Calculated properties

## Ta7VC8 in No. 2, neutral Ta monovacancy (site 4 of 4), 32-atom cell
r2SCAN meta-GGA results
N(E) within ~0.4 eV of E_F: 0.316 states/eV per atom

## V3Co in No. 223, Fe on the vanadium site, 1 in 24
DFT-LDA results
remark: doubtful: the average over energy may be far from the value at the Fermi level itself, and can even change the other way
N(E) within ~0.4 eV of E_F: 1.166 states/eV per atom

## BaLaZn2Si2 in No. 164, Ga on the Zn site, 1 in 8
vdW-DF2 results
N(E) within ~0.4 eV of E_F: 0.511 states/eV per atom

## Ta5W2CN6 in No. 156, Ti on the W site (site 2 of 2), 25% Ti
r²SCAN+SOC results
N(E) within ~0.4 eV of E_F: 0.293 states/eV per atom

## MgPd7As2Te2 in No. 139
AM05 results
N(E) within ~0.4 eV of E_F: 0.415 states/eV per atom

## CaCu6As2 in P4/mmm, neutral B interstitial, 36-atom cell
HSE06 hybrid DFT results
N(E) within ~0.4 eV of E_F: 0.216 states/eV per atom

## Hf2IrSi2 in No. 127
DFT (PBEsol) results
N(E) within ~0.4 eV of E_F: 0.358 states/eV per atom

## Ti3AuC in No. 221
OFR2 results
N(E) within ~0.4 eV of E_F: 0.641 states/eV per atom

## Y8PtSe3S4 in No. 166, neutral Se-on-S antisite (site 1 of 2), 64-atom cell
rMS-RPBEl results
N(E) within ~0.4 eV of E_F: 0.461 states/eV per atom

## Fe2CoAl4 in No. 139, neutral Fe monovacancy, 28-atom cell
DFT (PBEsol) results
remark: doubtful: the average over energy may be far from the value at the Fermi level itself, and can even change the other way
N(E) within ~0.4 eV of E_F: 0.782 states/eV per atom

## In2AlTe4 in No. 121, neutral Te monovacancy, 28-atom cell
r2SCAN meta-GGA results
N(E) within ~0.4 eV of E_F: 0.235 states/eV per atom

## Hf12ZrAl3 in No. 123, neutral Al-on-Hf antisite (site 2 of 5), 32-atom cell
r²SCAN+D3(BJ)-ATM+SOC results
N(E) within ~0.4 eV of E_F: 0.931 states/eV per atom